At the PBEsol level, Li2AuH5 (I4mm) (remark: doubtful: the cell is unstable against strain in DFT) shows an elastic constant C11 of 64.34 GPa, an elastic constant C12 of 9.59 GPa, an elastic constant C13 of 16.02 GPa, an elastic constant C33 of 43.17 GPa and an elastic constant C44 of -52.03 GPa.

At the PBEsol level, digold sulfide (Pn-3m) (at p = 4 GPa) shows an elastic constant C11 of 101.8 GPa, an elastic constant C12 of 102.2 GPa and an elastic constant C44 of -1.43 GPa.

According to PET-OMAD-S+D3(BJ) (machine-learned potential), SrBaPCl (P3m1) has an elastic constant C11 of 47.43 GPa, an elastic constant C12 of 19.50 GPa, an elastic constant C13 of 21.24 GPa, an elastic constant C33 of 67.95 GPa and an elastic constant C44 of -6.87 GPa.

According to PET-OMat-S (machine-learned potential), Hf3Sb (Pm-3m) has an elastic constant C11 of 103.8 GPa, an elastic constant C12 of 119.0 GPa and an elastic constant C44 of 67.65 GPa.